Simulation summary

HSE06 predicts that Hg1 O4 Sc2 (space group Fd3̄m) has a net magnetic moment μ of 0.00 μB/atom.